Computed values

Q: What does r²SCAN+U give for monoclinic CuHF3 (P2_1/c)?
A: The mean Bader charge on copper atoms is 1.46 e, the mean Bader charge on hydrogen atoms is 0.75 e and the mean Bader charge on fluorine atoms is -0.74 e.

Task: estimate the r²SCAN+rVV10 result for rhombohedral Rb3Tl3SrBr8 (R-3m).
Answer: bromine 4p band centre (filled states only, valence band top at zero) -1.30 eV

Q: What does r2SCAN meta-GGA give for YGeS (I4/mmm)?
A: The average volume per atom is 21 A^3/atom.

Task: estimate the r2SCAN meta-GGA result for orthorhombic Y3Rh2Si2 (Pbcm).
Answer: mean Bader charge on yttrium atoms 1.60 e, mean Bader charge on rhodium atoms -1.56 e and mean Bader charge on silicon atoms -0.85 e

Task: estimate the r²SCAN shifted to the HSE06 gap result for orthorhombic ordered AgSn0.5Ge0.5S2 (Pmn2_1).
Answer: theoretical onset energy in excess of the band gap E_g 0.24 eV, direct-transition absorption onset at α = 10 × 10⁴ cm⁻¹ 2.47 eV, direct optical absorption coefficient α at λ = 589 nm 0.00 per μm and ideal solar cell efficiency η (thickness L = 0.5 μm, direct absorption) 12.3 %

Task: estimate the r2SCAN meta-GGA result for Ta4NiIr (I422).
Answer: bare conduction-electron plasma energy E_p 3.27 eV, smallest principal value of unscreened ħω_p 3.15 eV, energy of the lowest plasmon mode 18.24 eV, absorptance averaged over the solar spectrum in the opaque limit 39 %, daylight transmittance of a 10 nm film 17 % and width of the hyperbolic region 0.00 eV

Q: What does r2SCAN meta-GGA give for CaBeSi2O6 (C2/c)?
A: The nearest-neighbour Si–O distance is 1.60 Å, the nearest-neighbour Be–O distance is 1.61 Å and the nearest-neighbour Ca–O distance is 2.27 Å.

Q: What does r2SCAN meta-GGA give for the 119Sn Mössbauer resonance in tetragonal La2Rh4PdSn3 (P-4m2)?
A: The average isomer shift relative to CaSnO3 or SnO2 is 1.72 mm/s.